Calculated properties

orthorhombic Bi₂Zr₃Sb in Cmcm, no. 63 by r²SCAN+rVV10 => volume 24.5 Å³ per atom
orthorhombic VHgNaO₄ in Cmcm, no. 63 by r²SCAN+rVV10 => net moment 0.00 μB per atom
trigonal In₂HgSe₂ in P3̄m1, no. 164 by r²SCAN+rVV10 with independent particles and HSE06's gap, at long wavelengths => long-wave birefringence by independent particles 0.320, long-wave refractive index by independent particles 2.89
rhombohedral InKI₂ in R3̄m, no. 166 by r2SCAN => energy of formation -1.10 eV per atom